At the the study of adsorption in HSE06 (starting from r²SCAN's structures) level, the (01-18) surface of Hf4C3N (R-3m) shows a H adsorption energy (HSE06) of -0.35 eV.